First-principles data

rev-vdW-DF2 gives the reaction Co(Me-amd)2(g) + 4 O2(g) → Co(s) + 4 CO2(g) + 4 HCN(g) + 7 H2(g) (Me-amd: N,N'-dimethylacetamidinate) (remark: this method missed its lab check, putting depositions too far uphill) an E_elec(products) − E_elec(reactants) of -9.27 eV, a Gibbs free energy change at 200 °C for gaseous reactants and products each at 1 bar of -16.94 eV, a Gibbs free energy change at 300 °C for gaseous reactants and products each at 1 bar of -18.21 eV and a Gibbs free energy change at 400 °C for gaseous reactants and products each at 1 bar of -19.50 eV.